SCAN predicts that AlScBi₂O₆ (space group R3) (remark: doubtful: it includes the strain energy of another functional's geometry) has an E_mix (ref. BiAlO₃ and BiScO₃, both R3c) of 8.377 meV/atom.